akimotoite (magnesium metasilicate) / HSE06 / formation energy per atom: -2.83 eV atom⁻¹; vs experiment: formation enthalpy = -1509 kJ/mol (akimotoite, 298 K)
rhombohedral Hf3ZrO in R-3, rhombohedral, (4-2-23)-oriented surface, slab: large / the study of adsorption in BEEF-vdW (on RPBE's structures) / BEEF-vdW ensemble uncertainty in the H adsorption energy: 0.07 eV
tetragonal strontium tungsten oxide in P4/nbm, tetragonal / r2SCAN+rVV10 / atomic volume: 14.3 Å³/atom
rhombohedral CdInPS in R3m, rhombohedral / HSE06+D3 / computed direct band gap: 1.68 eV / computed E_gap with SO coupling: 1.64 eV / theoretical density: 4.89 g/cm3 / energy relative to competing phases: 14 meV atom⁻¹
tetragonal Mg2GeSiP4 in I-4, tetragonal / r2SCAN / bulk modulus B: 75 GPa
cubic Ga3AlP4 in P-43m, cubic, substitutional Zn impurity at the Ga site / a hydrogen-like model (on r2SCAN's band mass) (remark: a hydrogen-like estimate) / energy separation between the deepest defect level and the nearest band edge: 0.08 eV / acceptor ionization energy: 0.08 eV
tetragonal Ta2Te in P4/nmm, tetragonal, (001)-oriented surface / vdW-DF3-opt2 / work function φ: 4.05 eV
orthorhombic TaMo7F48 in Immm, orthorhombic / HSE06+D3 / atomic volume: 18.3 Å³/atom
Ba7CuRu16O48 in Cm / r2SCAN / shear modulus μ: 33 GPa / Young's modulus (Y): 88 GPa
Sr2Sn in Pnma / r2SCAN / net magnetic moment μ: 0.00 Bohr magnetons per atom
AgIn3As2Se2 in P-4m2, temperature: 300 / r2SCAN / τ_4ph⁻¹/τ_tot⁻¹ for heat-carrying modes (r2SCAN-BTE, T = 300 K): 31.2 % / phonon mean-free-path at a normalised accumulated thermal conductivity of 0.5 at 300 K (Peierls–Boltzmann equation, r²SCAN): 18.2 nm
K2NiF4-type C2S, (001)-oriented surface / G0W0 from r2SCAN, with the vacuum from r2SCAN / quasiparticle ionisation energy (IE) from G_0W_0: 5.62 eV / electron affinity from one-shot GW: -1.83 eV
monoclinic Sr2HgSe3 in Cc, monoclinic / r2SCAN+rVV10 / theoretical density: 5.88 g/cm3 / energy relative to competing phases: 110 meV atom⁻¹ / cohesive energy per atom: 3.69 eV atom⁻¹
monoclinic Y2O2(O2) in C2/m, monoclinic / r2SCAN / shear modulus μ: 49 GPa / Young's modulus (Y): 132 GPa
4H-carborundum, substitutional B impurity at the Si site / derived from HSE06 and from a hydrogen-like model (on r2SCAN's band mass) / ΔE between dopant acceptor level E_A and nearest band edge: 0.16 eV
Zr3Ga3Al in C2/m, (312) surface / r2SCAN / surface energy σ: 1.76 J m⁻²
ScTa2O6 in P321, (11-21) surface / r2SCAN / surface energy σ: 1.19 J m⁻²
trigonal Zr3C2N in P-3m1, trigonal, (10-12)-oriented surface / r2SCAN / r2SCAN E_ads(H2O, molecular): -0.75 eV
RbLiTe in P4/nmm / r2SCAN / net magnetic moment μ: 0.00 Bohr magnetons per atom
tetragonal Hf3GeO8 in I-42m, tetragonal / r2SCAN / depth of the electron polaron state below the conduction band minimum: 2.57 eV / electron self-trapping energy: 0.90 eV / E_ST (electron localised on a metal or metalloid): 0.90 eV
tetragonal YCu9Si2 in I4_1/amd, tetragonal / r2SCAN / shear modulus μ: 49 GPa / Young's modulus (Y): 133 GPa
orthorhombic Na2CdCl4 in Pbam, orthorhombic / r2SCAN / formation energy per atom: -1.79 eV atom⁻¹
cubic Cu3MnTe4 in P-43m, cubic / r2SCAN / bulk modulus B: 32 GPa
tetragonal Ga2SiTe in I-42d, tetragonal, O interstitial / r2SCAN+rVV10 (remark: with the framework broken) / O–host binding energy for a single guest atom: 2.57 eV